Cs2CdTiSe4 [Fddd] by DFT-HSE06 -> computed bandgap 3.1 eV